{"formula": "gas-phase reaction MoCl(OH)4 → Mo(OH)4 + Cl", "xc": "a collision-limit estimate on PBE0-D3(BJ)", "remark": "not checked against measurements", "log₁₀ of the upper-bound high-pressure-limit rate coefficient in s⁻¹ at 200 °C": -17.6, "log₁₀ of the upper-bound high-pressure-limit rate coefficient in s⁻¹ at 300 °C": -11.5, "log₁₀ of the upper-bound high-pressure-limit rate coefficient in s⁻¹ at 400 °C": -7.2}
{"formula": "gas-phase reaction Hf(CF3)Cl3 → Hf(CF3)Cl2 + Cl", "xc": "a collision-limit estimate on r²SCAN-D4//PBE0-D3(BJ)", "remark": "not checked against measurements; a species has a lower, rearranged form", "log₁₀ of the upper-bound high-pressure-limit rate coefficient in s⁻¹ at 200 °C": -39.6, "log₁₀ of the upper-bound high-pressure-limit rate coefficient in s⁻¹ at 300 °C": -29.5, "log₁₀ of the upper-bound high-pressure-limit rate coefficient in s⁻¹ at 400 °C": -22.4}
{"formula": "the gas-phase reaction Ga(allyl)Me2 → GaMe2 + allyl", "xc": "a collision-limit estimate on CCSD(T)//PBE0-D3(BJ)", "remark": "not checked against measurements; the program warned about an electronic state", "log₁₀ of the upper-bound high-pressure-limit rate coefficient in s⁻¹ at 200 °C": -10.2, "log₁₀ of the upper-bound high-pressure-limit rate coefficient in s⁻¹ at 300 °C": -5.2, "log₁₀ of the upper-bound high-pressure-limit rate coefficient in s⁻¹ at 400 °C": -1.7}
{"formula": "the gas-phase reaction MoOBr3 → MoOBr2 + Br", "xc": "a collision-limit estimate on ωB97M(2)//PBE0-D3(BJ)", "remark": "not checked against measurements", "log₁₀ of the upper-bound high-pressure-limit rate coefficient in s⁻¹ at 200 °C": -13.4, "log₁₀ of the upper-bound high-pressure-limit rate coefficient in s⁻¹ at 300 °C": -8.2, "log₁₀ of the upper-bound high-pressure-limit rate coefficient in s⁻¹ at 400 °C": -4.5}
{"formula": "gas-phase reaction [Ta(OH)5]2 → 2 Ta(OH)5", "xc": "a collision-limit estimate on ωB97M-V//PBE0-D3(BJ)", "remark": "not checked against measurements", "log₁₀ of the upper-bound high-pressure-limit rate coefficient in s⁻¹ at 200 °C": 5.2, "log₁₀ of the upper-bound high-pressure-limit rate coefficient in s⁻¹ at 300 °C": 8.0, "log₁₀ of the upper-bound high-pressure-limit rate coefficient in s⁻¹ at 400 °C": 10.0}
{"formula": "gas-phase reaction [LuMe3]2 → 2 LuMe3", "xc": "a collision-limit estimate on ωB97M(2)//PBE0-D3(BJ)", "remark": "not checked against measurements", "log₁₀ of the upper-bound high-pressure-limit rate coefficient in s⁻¹ at 200 °C": -6.5, "log₁₀ of the upper-bound high-pressure-limit rate coefficient in s⁻¹ at 300 °C": -2.1, "log₁₀ of the upper-bound high-pressure-limit rate coefficient in s⁻¹ at 400 °C": 1.0}
{"formula": "the gas-phase reaction BI2 → BI + I", "xc": "a collision-limit estimate on CCSD(T)//PBE0-D3(BJ)", "remark": "not checked against measurements", "log₁₀ of the upper-bound high-pressure-limit rate coefficient in s⁻¹ at 200 °C": -6.4, "log₁₀ of the upper-bound high-pressure-limit rate coefficient in s⁻¹ at 300 °C": -2.7, "log₁₀ of the upper-bound high-pressure-limit rate coefficient in s⁻¹ at 400 °C": 0.0}
{"formula": "gas-phase reaction ZnH(OiPr) → ZnH + OiPr", "xc": "a collision-limit estimate on PBE0-D3(BJ)", "remark": "not checked against measurements", "log₁₀ of the upper-bound high-pressure-limit rate coefficient in s⁻¹ at 200 °C": -20.8, "log₁₀ of the upper-bound high-pressure-limit rate coefficient in s⁻¹ at 300 °C": -14.0, "log₁₀ of the upper-bound high-pressure-limit rate coefficient in s⁻¹ at 400 °C": -9.3}
{"formula": "gas-phase reaction HfI(OMe)3 → HfI(OMe)2 + OMe", "xc": "a collision-limit estimate on CCSD(T)//PBE0-D3(BJ)", "remark": "not checked against measurements", "log₁₀ of the upper-bound high-pressure-limit rate coefficient in s⁻¹ at 200 °C": -36.7, "log₁₀ of the upper-bound high-pressure-limit rate coefficient in s⁻¹ at 300 °C": -26.9, "log₁₀ of the upper-bound high-pressure-limit rate coefficient in s⁻¹ at 400 °C": -19.9}
{"formula": "the gas-phase reaction CoF3 → CoF2 + F", "xc": "a collision-limit estimate on CCSD(T)//PBE0-D3(BJ)", "remark": "not checked against measurements; a large T1 diagnostic; the program warned about an electronic state", "log₁₀ of the upper-bound high-pressure-limit rate coefficient in s⁻¹ at 200 °C": -18.9, "log₁₀ of the upper-bound high-pressure-limit rate coefficient in s⁻¹ at 300 °C": -12.8, "log₁₀ of the upper-bound high-pressure-limit rate coefficient in s⁻¹ at 400 °C": -8.5}
{"formula": "gas-phase reaction La(EtCp)3 → La(EtCp)2 + EtCp", "xc": "a collision-limit estimate on ωB97M-V//PBE0-D3(BJ)", "remark": "not checked against measurements", "log₁₀ of the upper-bound high-pressure-limit rate coefficient in s⁻¹ at 200 °C": -27.0, "log₁₀ of the upper-bound high-pressure-limit rate coefficient in s⁻¹ at 300 °C": -18.6, "log₁₀ of the upper-bound high-pressure-limit rate coefficient in s⁻¹ at 400 °C": -12.6}
{"formula": "gas-phase reaction BH2Br → BHBr + H", "xc": "a collision-limit estimate on ωB97M-V//PBE0-D3(BJ)", "remark": "not checked against measurements", "log₁₀ of the upper-bound high-pressure-limit rate coefficient in s⁻¹ at 200 °C": -31.8, "log₁₀ of the upper-bound high-pressure-limit rate coefficient in s⁻¹ at 300 °C": -23.2, "log₁₀ of the upper-bound high-pressure-limit rate coefficient in s⁻¹ at 400 °C": -17.3}
{"formula": "gas-phase reaction Fe(acnac)2 → Fe(acnac) + acnac", "case": "acnac: 4-methylamino-3-penten-2-onato", "xc": "a collision-limit estimate on ωB97M(2)//PBE0-D3(BJ)", "remark": "not checked against measurements; a ground state's spin is unsure", "log₁₀ of the upper-bound high-pressure-limit rate coefficient in s⁻¹ at 200 °C": -29.5, "log₁₀ of the upper-bound high-pressure-limit rate coefficient in s⁻¹ at 300 °C": -20.7, "log₁₀ of the upper-bound high-pressure-limit rate coefficient in s⁻¹ at 400 °C": -14.6}
{"formula": "gas-phase reaction Ru(thd)3 → Ru(thd)2 + thd", "case": "thd: 2,2,6,6-tetramethyl-3,5-heptanedionato", "xc": "a collision-limit estimate on ωB97M-V//PBE0-D3(BJ)", "remark": "not checked against measurements", "log₁₀ of the upper-bound high-pressure-limit rate coefficient in s⁻¹ at 200 °C": -15.7, "log₁₀ of the upper-bound high-pressure-limit rate coefficient in s⁻¹ at 300 °C": -9.0, "log₁₀ of the upper-bound high-pressure-limit rate coefficient in s⁻¹ at 400 °C": -4.3}
{"formula": "gas-phase reaction SbCl2Br → SbCl2 + Br", "xc": "a collision-limit estimate on PBE0-D3(BJ)", "remark": "not checked against measurements", "log₁₀ of the upper-bound high-pressure-limit rate coefficient in s⁻¹ at 200 °C": -13.9, "log₁₀ of the upper-bound high-pressure-limit rate coefficient in s⁻¹ at 300 °C": -8.6, "log₁₀ of the upper-bound high-pressure-limit rate coefficient in s⁻¹ at 400 °C": -4.9}
{"formula": "the gas-phase reaction Si(NH2)2(NMe2)2 → Si(NH2)2(NMe2) + NMe2", "xc": "a collision-limit estimate on PBE0-D3(BJ)", "remark": "not checked against measurements", "log₁₀ of the upper-bound high-pressure-limit rate coefficient in s⁻¹ at 200 °C": -21.9, "log₁₀ of the upper-bound high-pressure-limit rate coefficient in s⁻¹ at 300 °C": -14.4, "log₁₀ of the upper-bound high-pressure-limit rate coefficient in s⁻¹ at 400 °C": -9.2}